1. Si₂N₂O (Cmc2₁), defect pair of a missing nitrogen atom and an aluminum substitutional on silicon, minimum-energy configuration at every charge state: DD-r2SCAN (remark: the pair may not be bound; not checked against measurements) relaxation volume (charge state -2, electron reservoir at the VBM) 10.6 Å3, V_rel (q = -2, EF = CBM) -9.6 Å3, dE_f/dε_∥ ((001) biaxial strain, tension positive, charge state -2, EF = E_VBM) -312 meV/%, linear coefficient of E_f(ε) for uniaxial stress in the [100] direction, ε > 0 in tension, charge state -2, εF at the VBM -129 meV/%
2. cubic Y2O3 (Ia-3), Al on Y's site next to F on O's site, in its lowest form at each charge: DD-r2SCAN (remark: not checked against measurements) relaxation volume (charge state -1, electron reservoir at the VBM) 1.5 Å3, V_rel (q = -1, EF = CBM) -3.1 Å3, minimum dE_f/dε over defect orientations for biaxial tensile strain in the (001) plane, q = -1, EF at the VBM -33 meV/%, biaxial strain coefficient of the defect formation energy ((001) plane, tensile positive), highest value over all orientations, charge state -1, Fermi energy at the valence-band edge 5 meV/%, dE_f/dε for uniaxial stress ∥ [110] (ε > 0 in tension, q = -1, EF = E_VBM, min. over orientations) -73 meV/%, formation energy change per unit tensile strain under [110] uniaxial stress, highest value over orientations, q = -1, EF at the valence band maximum 68 meV/%
3. HfSiO4 (I41/amd), interstitial Ge, in the lowest form on its migration path: DFT-HSE06 (remark: depends on the cell's size; a rival form or path lies close; not checked against measurements) relaxation volume (charge state +4, electron reservoir at the VBM) 16.4 Å3, V_rel (q = +4, EF = CBM) 32.1 Å3
4. Ge, defect pair of a substitutional tin impurity and a substitutional nitrogen impurity, minimum-energy configuration at every charge state: DFT-HSE06 relaxation volume (charge state +1, electron reservoir at the VBM) -15.3 Å3, V_rel (q = +1, EF = CBM) -7.1 Å3, dE_f/dε_∥ ((001) biaxial strain, tension positive, charge state +1, EF = E_VBM) 90 meV/%, dE_f/dε for uniaxial stress ∥ [110] (ε > 0 in tension, q = +1, EF = E_VBM, min. over orientations) 41 meV/%, formation energy change per unit tensile strain under [110] uniaxial stress, highest value over orientations, q = +1, EF at the valence band maximum 47 meV/%
5. zinc-blende AlAs (F-43m), O on As's site next to a vacancy of Al, in its lowest form at each charge: DD-r2SCAN (remark: not checked against measurements) relaxation volume (charge state -1, electron reservoir at the VBM) -31.8 Å3, V_rel (q = -1, EF = CBM) -28.8 Å3, minimum dE_f/dε over defect orientations for biaxial tensile strain in the (001) plane, q = -1, EF at the VBM 130 meV/%, biaxial strain coefficient of the defect formation energy ((001) plane, tensile positive), highest value over all orientations, charge state -1, Fermi energy at the valence-band edge 179 meV/%, dE_f/dε for uniaxial stress ∥ [110] (ε > 0 in tension, q = -1, EF = E_VBM, min. over orientations) 35 meV/%, formation energy change per unit tensile strain under [110] uniaxial stress, highest value over orientations, q = -1, EF at the valence band maximum 141 meV/%
6. wurtzite AlN (P63mc), Ca on Al's site next to interstitial H, in its lowest form at each charge: DFT-r2SCAN (remark: the pair may not be bound; not checked against measurements) relaxation volume (charge state -2, electron reservoir at the VBM) 16.4 Å3, V_rel (q = -2, EF = CBM) 2.9 Å3, dE_f/dε_∥ ((001) biaxial strain, tension positive, charge state -2, EF = E_VBM) -552 meV/%, dE_f/dε for uniaxial stress ∥ [100] (ε > 0 in tension, q = -2, EF = E_VBM, min. over orientations) -208 meV/%, formation energy change per unit tensile strain under [100] uniaxial stress, highest value over orientations, q = -2, EF at the valence band maximum -191 meV/%
7. m-HfO₂, defect pair of a tungsten substitutional on hafnium and a scandium substitutional on hafnium, minimum-energy configuration at every charge state: DD-r2SCAN (remark: not checked against measurements) relaxation volume (charge state -1, electron reservoir at the VBM) -1.1 Å3, V_rel (q = -1, EF = CBM) -2.3 Å3
8. ZrN (Fm-3m), one S atom captured by the N monovacancy, S coordinated by 6 Zr: DFT-r2SCAN (remark: rough, from a coarse k-mesh) Ω_rel 11.2 Å3